Simulation summary

Task: estimate the DFT (r2SCAN) result for orthorhombic NiPdFe in Ama2, #40 (remark: doubtful: it includes the strain energy of another functional's geometry).
Answer: energy relative to the Amm2 structure 5.93 meV/atom